DFT results

With r2SCAN, we obtain for orthorhombic W9C [Amm2] a net magnetic moment μ of 0.00 μ_B/atom.

With r2SCAN+rVV10, we obtain for triclinic HfCO4 [P-1] a net magnetic moment μ of 0.00 μ_B/atom.

Calculations on monoclinic V2OS3 [P21/m] with r2SCAN+rVV10 (remark: the magnetic order is undecided) yield a net magnetic moment μ of 0.33 μ_B/atom.

With r2SCAN, we obtain for trigonal Li2Fe3ScTe6 [P-31m] a net magnetic moment μ of 0.01 μ_B/atom.

Calculations on Ti2RuSi [P31m] with r2SCAN (remark: the magnetic order is undecided) yield a net magnetic moment μ of 0.00 μ_B/atom.

With r2SCAN, we obtain for orthorhombic HfSi6 [Cmcm] a net magnetic moment μ of 0.00 μ_B/atom.

With r2SCAN+U, we obtain for monoclinic CuFeHf2O6 [P21/c] a net magnetic moment μ of 0.00 μ_B/atom.

With r2SCAN+rVV10, we obtain for trigonal Bi3GaSe6 [P3m1] a net magnetic moment μ of 0.00 μ_B/atom.

With r2SCAN, we obtain for tetragonal V3Cr5Ag2 [P4/nmm] (remark: the magnetic order is undecided) a net magnetic moment μ of 0.06 μ_B/atom.

With r2SCAN, we obtain for hexagonal TaCo3 [P63/mmc] a net magnetic moment μ of 0.00 μ_B/atom.

Calculations on monoclinic Fe3Sb2 [C2/m] with r2SCAN+rVV10 (remark: the magnetic order is undecided) yield a net magnetic moment μ of 1.58 μ_B/atom.

With r2SCAN+rVV10, we obtain for rhombohedral ZnTiSb2O6 [R-3m] a net magnetic moment μ of 0.00 μ_B/atom.

Calculations on orthorhombic PdO2 [Pbcn] with r2SCAN yield a net magnetic moment μ of 0.00 μ_B/atom.

With r2SCAN, we obtain for triclinic Li2IrTeSe5 [P-1] a net magnetic moment μ of 0.00 μ_B/atom.

With r2SCAN, we obtain for NbO2 [Pnma] a net magnetic moment μ of 0.33 μ_B/atom.

With r2SCAN+U+rVV10, we obtain for orthorhombic CuCrF8 [Cmcm] (remark: the magnetic order is undecided) a net magnetic moment μ of 0.00 μ_B/atom.

Calculations on rhombohedral V3CrGe4 [R3] with r2SCAN (remark: the magnetic order is undecided) yield a net magnetic moment μ of 0.00 μ_B/atom.

With r2SCAN, we obtain for hexagonal ordered CrSe0.5S0.5 [P-6m2] (remark: the magnetic order is undecided) a net magnetic moment μ of 0.00 μ_B/atom.

Calculations on TaIr [Pmma] with r2SCAN yield a net magnetic moment μ of 0.00 μ_B/atom.

Calculations on monoclinic NiAuSn2Bi4 [C2/m] with r2SCAN+rVV10 yield a net magnetic moment μ of 0.00 μ_B/atom.

Calculations on Ga2Ti7O6 [C2/m] with r2SCAN yield a net magnetic moment μ of 0.00 μ_B/atom.

Calculations on Cr5B2As [I4/mcm] with r2SCAN yield a net magnetic moment μ of 0.00 μ_B/atom.

With r2SCAN, we obtain for tetragonal VPd6Ga [P4/mmm] a net magnetic moment μ of 0.00 μ_B/atom.

With r2SCAN, we obtain for monoclinic LaRhB [C2/m] a net magnetic moment μ of 0.00 μ_B/atom.